Computed values

Q: What does r²SCAN give for Sc4Sn2CN in P-3m1?
A: The second-order elastic constant C11 is 214 GPa, the second-order elastic constant C12 is 62.6 GPa, the second-order elastic constant C13 is 51.4 GPa, the second-order elastic constant C33 is 217 GPa, the second-order elastic constant C44 is 68.5 GPa and the second-order elastic constant C14 is 1.3 GPa.

Task: estimate the r2SCAN shifted to the HSE06 gap + SOC result for RbAuCl2 in R-3m.
Answer: refractive index extrapolated to infinite wavelength 1.58, electronic dielectric constant 2.49, refractive index n (λ = 589 nm) 1.60, long-wavelength birefringence 0.162, refractive-index anisotropy at 589 nm 0.172 and Abbe coefficient 37

Q: What does r2SCAN+U give for Ni2Rh3O8 in C2/m?
A: The logarithmic derivative of the magnetic moment with respect to volume is 0.54 and the K is 134 GPa.

Q: What does r2SCAN+rVV10 give for BaAgAs2 in Cmcm?
A: The barium electric field gradient (Vzz) is 2.27 ×10²¹ V/m², the quadrupole asymmetry parameter for barium is 0.10, the Ba quadrupolar coupling magnitude is 12.9 MHz, the highest Ba NQR frequency is 6.48 MHz, the silver electric field gradient (Vzz) is -2.20 ×10²¹ V/m² and the quadrupole asymmetry parameter for silver is 0.07.

Task: estimate the HSE result for Ba2Au7Bi in P-4m2.
Answer: calculated electronic band gap Eg with SOC included 0.00 eV

Task: estimate the r²SCAN result for Sc4Pt2Au in R-3m.
Answer: ε″ (interband, 0.5 eV) 74, ε″ (interband, 0.75 eV) 45, ε″ (interband, 1 eV) 39, ε″ (interband, 1.25 eV) 27, ε″ (interband, 1.5 eV) 19 and ε″ (interband, 2 eV) 9.5

Q: What does r2SCAN+rVV10 give for CaScBi2 in R-3m?
A: The reflectance at 450 nm is 30 %, the reflectance at 550 nm is 35 %, the reflectance at 633 nm is 40 % and the reflectance at 650 nm is 40 %.

Task: estimate the HSE result for C4H12AlF5N10 in Fdd2.
Answer: calculated minimum direct band gap 5.86 eV and calculated electronic band gap Eg with SOC included 5.72 eV